Crystal	Symmetry	Theory	Near-Fermi-level density of states (DOS, window half-width ≈ 0.4 eV) [states/eV per atom]
hexagonal Zr6MnSn2	P-62m	OFR2	1.028